First-principles data

Formula  Symmetry  System  Theory  Remark  Result  lab value
Al₂As₄Ga₃Sb  Imm2, No. 44  -  HSE06@PBE  -  calculated widest gap near the Fermi level 0.996 eV; calculated gap between filled and empty levels 0.996 eV  -
sulvanite Cu3NbS4  P-43m  P substituting for S, 6.25% P  DFT-PBEsol  -  calculated widest gap near the Fermi level 1.478 eV; calculated gap between filled and empty levels 0.000 eV  -
moganite (silicon dioxide)  C2/c, No. 15  N atom occupying an O lattice site (site 2 of 3), x_N = 4.17%  HSE06@PBE  -  calculated widest gap near the Fermi level 3.645 eV; calculated gap between filled and empty levels 2.883 eV; net spin moment of the cell 1 μB; largest spin moment on one atom 0.285 μB  undoped SiO2 (amorphous, fused silica): band gap = 8.9 eV
AlN₂Y  R3̄m, No. 166  -  PBE0  -  calculated widest gap near the Fermi level 2.451 eV; calculated gap between filled and empty levels 2.451 eV  -
HfO₈TiZr₂  Cmmm, No. 65  -  r2SCANh  -  calculated widest gap near the Fermi level 3.884 eV; calculated gap between filled and empty levels 3.884 eV  -
HfS₃SeSn  P3m1, No. 156  -  PBEsol0  -  calculated widest gap near the Fermi level 1.902 eV; calculated gap between filled and empty levels 1.902 eV  -
Ge₂N₃Na  Cmc2₁, No. 36  -  DFT-PBE  -  calculated widest gap near the Fermi level 2.285 eV; calculated gap between filled and empty levels 2.285 eV  -
Al₂GaN₄Y  P4̄2m, No. 111  -  PBE0@PBE  -  calculated widest gap near the Fermi level 3.700 eV; calculated gap between filled and empty levels 3.700 eV  -
SiSe2  P21/c  Cl substituting for Se (site 1 of 4), 3.12% Cl  HSE06@PBE  -  calculated widest gap near the Fermi level 1.594 eV; calculated gap between filled and empty levels 1.594 eV; net spin moment of the cell 1 μB; largest spin moment on one atom 0.229 μB  undoped SiSe2 (phase not stated): band gap = 2.4 eV
HfO₄Sn  Cmmm, No. 65  N atom occupying an O lattice site (next to 2 Hf and 1 Sn), 1 of 16 replaced  HSE06@PBE  -  calculated widest gap near the Fermi level 2.762 eV; calculated gap between filled and empty levels 2.762 eV; net spin moment of the cell 1 μB; largest spin moment on one atom 0.278 μB  -
GeSi4C5  I-4  -  GFN1-xTB (tight binding)  -  calculated widest gap near the Fermi level 2.082 eV; calculated gap between filled and empty levels 2.082 eV  -
Ge₅N₈Si  Cc, No. 9  C atom occupying a N lattice site (site 6 of 8), 1 of 16 replaced  HSE06@PBE  doubtful  calculated widest gap near the Fermi level 2.578 eV  -
Al2O3  R-3  neutral Al vacancy (site 3 of 3), 40-atom cell  DFT-HSE06  -  calculated widest gap near the Fermi level 5.601 eV; calculated gap between filled and empty levels 1.302 eV; net spin moment of the cell 3 μB; largest spin moment on one atom 0.649 μB  undoped Al2O3 (phase not stated): band gap = 8.7 eV
zinc-blende cadmium telluride  F4̄3m, No. 216  Cu atom occupying a Cd lattice site, 1 of 16 replaced  DFT-PBEsol  -  calculated widest gap near the Fermi level 0.608 eV; calculated gap between filled and empty levels 0.000 eV  undoped CdTe (F-43m): band gap = 1.5 eV (bulk)
Ba₂O₉SrTi₃  P4mm, No. 99  Ga atom occupying a Ti lattice site (site 2 of 3), 1 of 6 replaced  DFT-PBE  doubtful: the moment doesn't fit the electron count, so bands are partly filled on this k-mesh  calculated widest gap near the Fermi level 1.791 eV; calculated gap between filled and empty levels 0.000 eV  -
Li₂Se (lithium selenide)  Immm, No. 71  neutral Cu interstitial defect, +0.5% biaxial strain in the (110) plane, 24-atom supercell  DFT-PBE  -  calculated widest gap near the Fermi level 0.737 eV; calculated gap between filled and empty levels 0.000 eV  -